When TmCuTe2 [P3m1] is calculated with DD-r2SCANH (remark: 4f levels left out), the lowest direct band-to-band transition energy minus band gap in DD-r2SCANH is 0.91 eV.
When BaBi2O6 [P-31m] is calculated with Boltzmann equation in r2SCAN, the relative coherence contribution to the lattice thermal conductivity at 300 K (BTE, r2SCAN) is 3.35 %, the κL,max/κL,min at 300 K (r2SCAN, BTE) is 1.89, the smallest principal value of the lattice thermal conductivity tensor at 300 K calculated with the r²SCAN functional is 2.61 W/(m·K), the average relative linewidth ⟨Γ/ω⟩ at 300 K from the r2SCAN phonon Boltzmann equation is 1.47 % and the directionally averaged lattice thermal conductivity κL at 300 K from the r2SCAN phonon BTE is 4.17 W/(m·K).